Simulation summary

[rMS-RPBEl] Pd3CuAg2O6 [P2/m]: density of states within about 0.4 eV of the Fermi level = 0.419 states/eV per atom
[HSE06+D3(BJ)] V2CAs2 [C2/m, no. 12]: density of states within about 0.4 eV of the Fermi level = 0.392 states/eV per atom